Simulation summary

When monoclinic ordered NbMoSe₀.₅S₂.₅ in Pm, monoclinic is calculated with PET-OMat-S (machine-learned potential), the transverse acoustic velocity vT in polycrystalline form is 3.014 km s⁻¹ and the Debye temperature ΘD from the average sound velocity is 380.7 K. We ran GGA-PBE on neutral In on the Ga site (In_Ga) (site 1 of 2) in rhombohedral ordered Al₀.₅In₀.₅GaS₃ in R3, rhombohedral (30-site supercell, all Δμ = 0 relative to the elemental phases) (remark: doubtful: it includes the strain energy of another functional's geometry) and found that its E_form is 0.35 eV. We ran GGA-PBEsol on the (110) surface of Sc4AlN5 in I4/mmm (6.6 Å film) and found that its E_surf is 1.24 J/m^2. When the neutral O vacancy (V_O) (4-fold site) in A-type yttrium(III) oxide (+1% biaxial (0001) strain, 30-atom supercell, O-rich conditions) is calculated with SevenNet-0 (machine-learned potential), the E_form is 7.17 eV. We ran GGA-PBEsol on the rock salt titanium mononitride(0 0 1) surface in Fm3̄m, cubic (film thickness 8.5 Å) (remark: doubtful: it includes the strain energy of another functional's geometry) and found that its E_surf is 1.61 J/m^2. When Si on the Sn site (Si_Sn) (site 1 of 2) in rhombohedral ordered Cd₀.₅Zn₀.₅SnO₃ in R3, rhombohedral (substitution level 1/8) is calculated with GGA-PBEsol, the length of lattice vector a is 5.348 Å, the length of lattice vector c is 14.44 Å, the average distance from the dopant site to its 6 nearest neighbors is 1.832 Å and the lattice volume change on a per-atom basis is -2.311 %. When monoclinic titanium tin selenide (TiSnSe₄) in P2/m, monoclinic is calculated with LDA, the DOS within ~0.2 eV of EF is 0.313 states/eV per atom. When the (010) surface of YScInN3 in Imm2 (7.1 Å film) is calculated with MACE-MPA-0 (machine-learned potential), the E_surf is 1.00 J/m^2. When neutral H in an interstitial position (Hᵢ) in tetragonal ordered Hf₀.₇₅Ti₀.₂₅O₂ in I4̄2m, tetragonal (24-site supercell, all Δμ = 0 relative to the elemental phases) is calculated with MACE-MPA-0+D3(BJ) (machine-learned potential), the E_form is 0.30 eV. We ran PET-OMat-S (machine-learned potential) on Fe substituting for Cu in IrCoCu2Al4 in Cmm2 (1 in 8) and found that its substitution energy is 0.75 eV. We ran GGA-PBE on Ta on the Nb site (Ta_Nb) in L12 NbCo₃ in Pm3̄m, cubic (substitution level 1/8) and found that its DOS within ~0.4 eV of EF is 1.009 states/eV per atom. We ran GGA-PBEsol on a (1 0 0)-oriented surface of monoclinic tungsten diphosphide (WP₂) in C2/m, monoclinic (film thickness 3.7 Å) and found that its E_vac − EF is 4.75 eV.